DFT results

| formula | space group | system | method | electron work function [eV] |
|---|---|---|---|---|
| Sr-Ir-In compound SrIr₂In₂ | P4/nmm, #129 | (100) slab, 6.7 Å film | HSE06 hybrid DFT | 3.6 |
| Ba-Mg-Pt-Al compound BaMgPt₂Al | I4̄m2, #119 | (100) slab, 4.3 Å film | HSE06 hybrid DFT | 2.6 |
| W-Rh-Co compound WRh₂Co | Ama2, #40 | (100) slab, 8.5 Å film | DFT (PBEsol) | 5.3 |
| LaPdGe2Si | - | (100) film, about 11 Å thick (on the ordered crystal's own axes), with Y for the outermost La | DFT (PBEsol) | 4.2 |
| Sc₃CF₃ | R3̄, #148 | 2D form, 2 layers | rVV10 | 3.6 |
| Heusler AlPd₂Ti | Fm3̄m, #225 | (110) slab, 6.6 Å film | HSE06 hybrid DFT | 4.2 |
| Y-Co-Sn compound YCo₄Sn₆ | I4̄2m, #121 | (001) slab, 4.6 Å film | r²SCAN+rVV10 | 4.7 |
| Ba-Zn-Ga compound BaZnGa | P6₃/mmc, #194 | (112̄0) slab, 4.4 Å film | r2SCAN meta-GGA | 2.8 |
| Ta₂NbWC₄ (tantalum niobium tungsten carbide) | R3m, #160 | (112̄0) slab, 7.8 Å film | r2SCAN meta-GGA | 4.1 |
| Ba3SnN | P63/mmc | (11-20) surface, 15.1 Å film | r2SCAN meta-GGA | 2.2 |
| In5Ge | - | (010) film, about 8 Å thick, with Al for the outermost In | SG4 | 4.1 |
| Ag-In compound AgIn₅ | - | (010)-oriented film, about 13 Å thick | r2SCAN meta-GGA | 4.2 |